Simulation summary

r2SCAN+rVV10 gives the band of the symmetric Ru-C stretch of CH3 bonded to three Ru (one mode per cell) at the reacting site after the step AlMe2(OiPr) → AlMe(OiPr)* + Me* on uncovered (0001) face of ruthenium (1.0 nm² supercell) (remark: the product may have lower forms) an average interatomic distance in the bonds that stretch of 2.287 Å and an axial component of the bond's Cartesian interatomic force constant of 2.1 eV/Å². r2SCAN+rVV10 predicts that the band of the Ga-O stretch of OH bonded to Ga (one mode per cell) at the reacting site after the step O-Si(SiCl3)Cl2* + H2O → O-Si(SiCl3)Cl(OH)* + HCl (earlier: Si2Cl6 binds at O-H and loses Cl as HCl; SiCl3 = trichlorosilyl) on amorphous InGaZnO$_{4}$ slab bearing 6.9 OH per square nanometer of surface (1.2 nm² supercell) (remark: one small patch, and a learned potential made the glass; the product may have lower forms) has an average interatomic distance in the bonds that stretch of 1.844 Å, an axial component of the bond's Cartesian interatomic force constant of 14.3 eV/Å² and a proportion of the band due to the named motion of 78 %. r2SCAN+rVV10 gives the band of the antisymmetric Ru-C stretch of C bonded to O and Ru (mixed with the skeletal bend at C bonded to three C and Ru; 2 modes per cell) at the reacting site after the step Ru(dmbd)(CO)3 → Ru(dmbd)(CO)2* + CO* (dmbd = 2,3-dimethylbutadiene) on uncovered (111) face of aluminum (1.1 nm² supercell) (remark: the product may have lower forms) an average interatomic distance in the bonds that stretch of 1.889 Å, an axial component of the bond's Cartesian interatomic force constant of 11.2 eV/Å² and a proportion of the band due to the named motion of 40 %. PBEsol gives the band of the C-C stretch of CH3 bonded to C (mixed with the rock of CH3 bonded to C; N-C stretch of CH3 bonded to N; the higher in wavenumber of 2 such; one mode per cell) at the reacting site after the step (O)2Hf(NEtMe)2* + H2O → (O)2Hf(NEtMe)(OH)* + HNEtMe (earlier: Hf(NEtMe)4 binds at O-H and loses NEtMe as HNEtMe, then the grafted group loses NEtMe as HNEtMe to another O-H) on amorphous SiO$_{2}$ slab bearing 4.1 OH per square nanometer of surface (1.5 nm² supercell) (remark: one small patch, and a learned potential made the glass; the product may have lower forms) an average interatomic distance in the bonds that stretch of 1.522 Å. rev-vdW-DF2 gives the band of the symmetric C-H stretch of CH3 bonded to Al (5 modes per cell) at the reacting site after the step O-SiMe3* + Al2Me6 → O-Al2Me5* + SiMe4 (earlier: SiMe3(NMe2) binds at O-H and loses NMe2 as HNMe2) on hydroxylated α-Al$_{2}$O$_{3}$(0001) surface with 15.3 bridging OH groups per nm² (1.4 nm² supercell) (remark: the product may have lower forms) an average interatomic distance in the bonds that stretch of 1.106 Å. PBEsol predicts that the band of the Si-H stretch of SiH2 bonded to C and Ge (2 modes per cell) at the reacting site after the step SiH3CH3(g) → SiH2CH3* + H* (at the two atoms of one dimer (bare Ge and bare Ge)) on clean Ge(001)-2×1 (2.6 nm² cell) (remark: the product may have lower forms) has an average interatomic distance in the bonds that stretch of 1.502 Å. r2SCAN+rVV10 predicts that the band of the symmetric Ti-Cl stretch of Cl bonded to Rh and Ti (one mode per cell) at the reacting site before the step TiCl3* → TiCl2* + Cl* (earlier: TiCl4 dissociates at its bond to Cl) on uncovered (111) face of rhodium (1.0 nm² supercell) has an average interatomic distance in the bonds that stretch of 2.314 Å, an axial component of the bond's Cartesian interatomic force constant of 7.8 eV/Å² and a proportion of the band due to the named motion of 68 %. r2SCAN+rVV10 predicts that the band of the C-H stretch of CH bonded to three Si (one mode per cell) at the reacting site before the step Cl* + H* → HCl(g) (at the two atoms of one dimer (Si-Cl and C-H)) on slab of Si(001) with an otherwise unterminated 2×1 surface (2.4 nm² supercell) has an average interatomic distance in the bonds that stretch of 1.101 Å and an axial component of the bond's Cartesian interatomic force constant of 29.4 eV/Å².